Computed values

According to PBEsol on HSE06 geometries, Si on C's site next to Ti on Si's site in 4H-SiC in P63mc (4H polytype, charge -1, spin 1/2, on the quasi-cubic site of C and the quasi-cubic site of Si, about Cs symmetry, nucleus: C with 4 Si at 1.92 to 1.97 Å and 1 Ti at 2.36 Å, 2.36 Å from the atom with the most spin) has a ¹³C isotropic hyperfine parameter a_iso of -5.46 MHz, a dipolar ¹³C hyperfine coupling constant T (A∥ = a_iso + 2T) of 2.33 MHz and a site spin magnetisation (Voronoi-cell integration) of 0.038 electrons.